Simulation summary

| Formula | Space group | Theory | Interband ε2 (0.5 eV) | Interband ε2 (0.75 eV) | Interband ε2 (1 eV) | Interband ε2 (1.25 eV) | Interband ε2 (1.5 eV) | Interband ε2 (2 eV) |
|---|---|---|---|---|---|---|---|---|
| Sc7As2Te2 | #44 | r2SCAN meta-GGA | 64 | 40 | 23 | 14 | 12 | 10 |
| WPd6Al | #123 | r2SCAN meta-GGA | 37 | 33 | 42 | 47 | 36 | 38 |